Q: What does DFT-r2SCAN give for CuLa4Pd3 (#25)?
A: The net magnetic moment μ is 0.00 μB per atom.

Task: estimate the DFT-r2SCAN result for AuHg2Ti (#129).
Answer: density 13.18 g/cm^3, energy relative to the most stable decomposition products 97 meV per atom, E_coh 2.40 eV/atom and density of states at the Fermi energy 0.36 per eV per atom

Task: estimate the G0W0 from r2SCAN result for CaCs4Na3SbTe3 (#11).
Answer: one-shot GW band gap 3.01 eV

Q: What does r2SCAN+rVV10 give for Br4CsTb (#2) (remark: 4f moments left out)?
A: The net magnetic moment μ is 0.00 μB per atom.

Q: What does DFT-r2SCAN give for Hf2O6Ti (#14)?
A: The depth of the electron polaron state below the conduction band minimum is 0.84 eV, the electron self-trapping energy is 0.29 eV and the self-trapping energy EST of an electron polaron on a metal or metalloid atom is 0.29 eV.

Q: What does DFT-r2SCAN give for Al2N3Ti5 (#166)?
A: The density is 4.51 g/cm^3, the energy relative to the most stable decomposition products is 9 meV per atom, the E_coh is 5.92 eV/atom and the density of states at the Fermi energy is 0.53 per eV per atom.

Q: What does the study of a defect in DD-RSH-CAM (with r2SCAN+rVV10's lattice and size correction) give for a H_i center in CaO3Sn (#62)?
A: The H⁺ interstitial formation energy for EF at the top of the valence band (DD-RSH-CAM, chemical potential set by H2 gas) is -3.10 eV.

Task: estimate the DFT-HSE06 result for AlB3BeO7 (#20).
Answer: net magnetic moment μ 0.00 μB per atom

Task: estimate the DFT-r2SCAN result for La2GaAl3 (R-3m).
Answer: density 5.35 g/cm^3, energy relative to the most stable decomposition products 46 meV per atom, E_coh 4.15 eV/atom and density of states at the Fermi energy 0.61 per eV per atom

Q: What does DFT-r2SCAN give for the (31-5) surface of Sr10As2Se7 (C2/m)?
A: The ionisation energy is 3.14 eV.

Task: estimate the DFT-r2SCAN result for AlLuS2Se (#160).
Answer: theoretical Eg 2.58 eV

Q: What does r2SCAN+rVV10 give for monoclinic Al2O4Sr(0 0 1) surface?
A: The surface energy γ is 1.44 J m⁻².